Simulation summary

compound & symmetry & case & functional & surface energy [J/m2] \\
\hline
H-type lanthanum pyrosilicate(010) surface & - & terminated by half a layer of O over O & r2SCAN meta-GGA & 0.82 \\
YSc2InO & P4/mmm & (101) surface, ending in half a plane of ScInO over YSc & r2SCAN meta-GGA & 1.21 \\
PbVO3Cl & Pnma & (101) surface, ending in Cl over Pb, Cl, O and Pb & r²SCAN+rVV10 & 0.51 \\
monoclinic Sc₆InS₃(001) surface & P2₁/m, #11 & terminated by half a layer of Sc over half a layer of S, half a layer of Sc, half a layer of Sc, half a layer of S, half a layer of Sc and In & r2SCAN meta-GGA & 1.19 \\
CaPtGa2 & Cmcm & (010) surface, ending in Ca over 2 Ga & r2SCAN meta-GGA & 0.90 \\
monoclinic CsSbSe₂(100) surface & P2₁/c, #14 & terminated by CsSe over Se & r²SCAN+rVV10 & 0.23 \\
monoclinic Ba₂LaInSe₄(001) surface & P2/m, #10 & terminated by half a layer of BaIn over 2 Se & r²SCAN+rVV10 & 0.47 \\
Mg5CoO6 & C2/m & (131) surface, ending in Mg5CoO6 over Mg5CoO6 & r²SCAN+U & 1.07 \\
trigonal LaInTeO₆(0001) surface & P-31c, #163 & terminated by half a layer of La over 3 O & r2SCAN meta-GGA & 1.16 \\
Co5Ir & C2/m & (001) surface, ending in half a plane of Ir over Co & r2SCAN meta-GGA & 2.70 \\
rhombohedral lithium antimony hexafluoride(01-12) surface & R-3, #148 & terminated by F over 2 F & r2SCAN meta-GGA & 0.16 \\
tetragonal Pd₅AgP(101) surface & P4/mmm, #123 & terminated by half a layer of Pd over Pd and Pd & r2SCAN meta-GGA & 1.43 \\